DFT results

Q: What does r²SCAN+D3(BJ) give for a neutral Sb vacancy (site 2 of 4) in InAl4AsSb4 in R3m (70-atom cell, from the pure elements) (remark: doubtful: it includes the strain energy of another functional's geometry)?
A: The energy of formation is 3.3 eV.

Task: estimate the LDA result for BiSnCsBr6 in P-31c.
Answer: calculated band gap 2.4 eV

Task: estimate the PBEsol result for neutral antisite Pt on the Al sublattice in Al2Pt7CaBa2 in R-3m (48-atom supercell, elemental reference states) (remark: doubtful: it relaxed to a cell whose proportions differ from the given one's by over 8%).
Answer: energy of formation 2.0 eV

Task: estimate the r²SCAN+rVV10 result for Se on the C site in Al2Nb3C in P4132 (1 in every 4 substituted) (remark: doubtful: it includes the strain energy of another functional's geometry).
Answer: ΔE_sub 1.6 eV

Q: What does r²SCAN give for Al substituting for Mg (next to 4 Ag and 4 Mg) in Mg2LaAg in F-43m (1 in 16)?
A: The a is 7.295 Å, the mean distance between the dopant and its 8 nearest neighbours is 3.142 Å and the relative variation of the volume per atom is -1.126 %.

Q: What does HISS give for a (001)-oriented surface of InCo2Y in Pmma (14.1 Å thick film) (remark: doubtful: it includes the strain energy of another functional's geometry)?
A: The specific surface energy is 1.1 J/m2.

Task: estimate the r²SCAN result for a (101) slab of Co2MoTi3 (~9 Å slab cut parallel to {310} of the cubic parent structure, with Ru occupying the outermost Co sites).
Answer: average DOS within approximately ±0.2 eV of the Fermi level 0.640 states/eV per atom, degree of spin polarisation around E_F 32.22 % and maximum local spin moment 1.329 μB

Task: estimate the SOGGA11 result for a neutral Au interstitial in Au5Ag4Zn4 in P-1 (26-atom cell, from the pure elements) (remark: doubtful: it includes the strain energy of another functional's geometry).
Answer: energy of formation 1.8 eV

Task: estimate the rev-vdW-DF2 result for a sheet of HfZr2TiS8 in P2 (1 layer).
Answer: cleavage energy 0.3 J/m2

Q: What does MS-PBEl give for a (100)-oriented surface of Sc2YN3 in P4/nmm (8.2 Å thick film)?
A: The electron affinity (EA) is 2.6 eV.

Q: What does sX-LDA give for neutral antisite Mg on the In sublattice in In2Mg3Ca3 in P-62m (calculated in a cell of 24 atoms)?
A: The average DOS within approximately ±0.4 eV of the Fermi level is 0.586 states/eV per atom.

Task: estimate the r²SCAN+rVV10 result for the (111) surface of Sc6Ga2N in Fm-3m (10.0 Å film).
Answer: average DOS within approximately ±0.2 eV of the Fermi level 1.066 states/eV per atom